| Compound | Symmetry | Functional | ΔH$_f$ [eV/atom] |
|---|---|---|---|
| monoclinic barium cobalt tantalate (Ba$_3$CoTa$_2$O$_9$) | C2/m, monoclinic | PBE+U | -3.20 |